Calculated properties

According to DFT (LDA), SnBiSbTe₄ (R3m) has a V/N of 31.5 Å3/atom.
According to WC, GaAlP₂ (gallium aluminum phosphide) (Pmc2₁) has a V/N of 20.7 Å3/atom.
At the MACE-MPA-0 (machine-learned potential) level, FeTi2S2Se2 (C2/m) shows a V/N of 17.4 Å3/atom.
At the optB88-vdW level, GeBi₂Se₂Te₂ (R3̄m) shows a V/N of 30.5 Å3/atom.